{"compound": "γ-molybdenum monocarbide", "space_group": "P-6m2", "method": "WC", "average volume per atom [Å3/atom]": 10.2}
{"compound": "MgLa2Te4", "space_group": "R-3m", "method": "optPBE-vdW", "bulk modulus B0 [GPa]": 23}
{"compound": "GdBi2O4Cl", "space_group": "P4/mmm", "system": "-3% (001) biaxial strain", "method": "PBE0", "largest atomic spin magnetic moment [Bohr magnetons]": 6.890, "E_strain [meV/atom]": 25.00, "mean in-plane normal stress in the tension-positive convention [GPa]": -8.115}
{"compound": "TaCu3", "space_group": "Fm-3m", "method": "DFT-PBEsol", "density of states N(E) averaged over approximately EF ± 0.2 eV [states/eV per atom]": 0.366, "mean Fermi velocity ⟨vF⟩ [10⁵ m/s]": 4.618}
{"compound": "C4Br4S3", "space_group": "P-1", "method": "rVV10", "frequency of the lowest Γ-point optical mode (negative values denote imaginary frequencies) [1/cm]": 26.15}
{"compound": "Y2CrRu2", "space_group": "Immm", "method": "PBEsol+DMFT", "max. long-lived d moment (PM state) [Bohr magnetons]": 0.926, "max. instantaneous d moment [Bohr magnetons]": 2.231, "mass enhancement factor": 1.445}
{"compound": "TiGeO4", "space_group": "I-4m2", "method": "rigid-ion Morse (force field)", "average volume per atom [Å3/atom]": 10.8}
{"compound": "La2MoO6", "space_group": "I-42m", "system": "at 12 GPa", "method": "DFT-PBEsol", "E_onset (α = 10 μm⁻¹) [eV]": 4.096, "R(589 nm) [%]": 16.17, "n at 589 nm": 2.345, "extinction coefficient at 589 nm": 0.000, "n at 193 nm": 2.385, "extinction coefficient at 193 nm": 1.458}